DFT results

Formula, System, Method, Smallest-magnitude principal value of the ¹⁴N hyperfine tensor [MHz], Principal component of A(¹⁴N) with the second-largest magnitude [MHz], Largest-magnitude principal value of the ¹⁴N hyperfine tensor [MHz], Core spin-polarisation contribution to the ¹⁴N Fermi contact term [MHz]
c-boron nitride, "vacancy–sulfur complex (V(B)–S(N)), charge -1, spin 1/2, about C3v symmetry, nucleus: N with 3 B at 1.49 to 1.51 Å, 2.35 Å from the atom with the most spin, mean of 3 alike", DFT-HSE06, 16.2, 16.3, 42.5, -8.34